Task: estimate the rev-vdW-DF2 result for Co(acac)3 adsorbed on Si-terminated CoSi2(111) precovered with 4.0 Si per nm² (1.49 nm² cell, acac: acetylacetonate).
Answer: shortest O–Si bond length between adsorbate and surface 1.79 Å, longest carbon-carbon bond length in the adsorbate 1.51 Å, longest Co-O bond length in the adsorbate 2.18 Å and longest C-O bond length in the adsorbate 1.36 Å

Q: What does r²SCAN+rVV10 give for H₂O₂ adsorbed on the clean β-Si₃N₄(0001) surface (coverage 0.67 per nm², intact) (remark: the surface is metastable, as it has a lower form; at best metastable, as a reacted form is lower in r2SCAN+rVV10)?
A: The shortest bond from adsorbate O to surface Si is 1.81 Å, the minimum H-bond length, adsorbate O-H···N (H···acceptor distance) is 1.58 Å, the maximum change in O–H bond length upon adsorption is 0.067 Å and the maximum adsorption-induced O–O bond length change is 0.002 Å.